| Crystal | Symmetry | System | Theory | Result |
|---|---|---|---|---|
| strontium hexafluorotitanate | R-3m, No. 166 | under biaxial strain of -2.25% in the (0001) plane | r²SCAN | energy relative to the unstrained cell 6.920 meV/atom; mean in-plane stress, positive in tension -4.116 GPa |
| Ga3In3P4Sb2 | P3m1, No. 156 | shear strain of +1.5% between the [11-20] and [1-100] directions | r²SCAN | energy relative to the unstrained cell 0.685 meV/atom; shear stress 0.567 GPa |
| CuLa3Ge3 | Imm2, No. 44 | -3% (001) biaxial strain, out-of-plane dimension fixed | MACE-MPA-0 (machine-learned potential) | energy relative to the unstrained cell 20.53 meV/atom; mean in-plane stress, positive in tension -4.620 GPa |
| ZnMgO2 | P-4m2, No. 115 | +2% strain along [001], no Poisson relaxation | BLYP | energy relative to the unstrained cell 2.474 meV/atom; uniaxial stress, positive in tension 3.003 GPa |